First-principles data

- Nb2Cd3Sb4 (P-43m): DFT (PBEsol) density of states within about 0.2 eV of the Fermi energy 0.764 states/eV per atom
- NaCl-type LaTe: DFT-LDA density of states within about 0.2 eV of the Fermi energy 0.571 states/eV per atom, mean Fermi velocity ⟨vF⟩ 8.259 10⁵ m/s
- W2PtNi (Pmmm), +0.5% biaxial strain in the (001) plane: DFT (PBEsol) density of states within about 0.2 eV of the Fermi energy 0.795 states/eV per atom, mean Fermi velocity ⟨vF⟩ 3.569 10⁵ m/s, energy relative to the unstrained structure 1.374 meV per atom, average in-plane stress (tensile positive) 3.142 GPa
- MoN (P63/mmc), on the lattice of NbN: DFT (PBEsol) density of states within about 0.2 eV of the Fermi energy 0.896 states/eV per atom, mean Fermi velocity ⟨vF⟩ 3.397 10⁵ m/s
- AgIn (P4mm), started as P4mm: SCAN (remark: doubtful) density of states within about 0.2 eV of the Fermi energy 0.338 states/eV per atom
- rhombohedral Sb (R-3m), +1% biaxial strain in the (0001) plane: RPBE (remark: doubtful: the k-mesh, or the interpolation on it, may be too coarse) density of states within about 0.2 eV of the Fermi energy 0.065 states/eV per atom
- TaSiGe2 (R3m): DFT (PBE) density of states within about 0.2 eV of the Fermi energy 0.654 states/eV per atom, mean Fermi velocity ⟨vF⟩ 2.911 10⁵ m/s
- Zr2NbWC4 (C2/m), +1.2% uniaxial strain along [100]: DFT (PBE) density of states within about 0.2 eV of the Fermi energy 0.323 states/eV per atom
- MgIn3 (Pm-3m): SCAN density of states within about 0.2 eV of the Fermi energy 0.356 states/eV per atom, mean Fermi velocity ⟨vF⟩ 13.23 10⁵ m/s
- Sn2Si2CGe3 (Amm2), +1.5% uniaxial strain along [010]: DFT (PBEsol) density of states within about 0.2 eV of the Fermi energy 0.190 states/eV per atom, energy relative to the unstrained structure 0.808 meV per atom, applied uniaxial stress (σ > 0 for tension) 0.964 GPa
- PtPdSi (F-43m): WC density of states within about 0.2 eV of the Fermi energy 0.476 states/eV per atom, mean Fermi velocity ⟨vF⟩ 6.284 10⁵ m/s
- Cd2NF (R-3m), +0.5% uniaxial strain along [0001]: DFT (PBEsol) density of states within about 0.2 eV of the Fermi energy 0.160 states/eV per atom, mean Fermi velocity ⟨vF⟩ 2.325 10⁵ m/s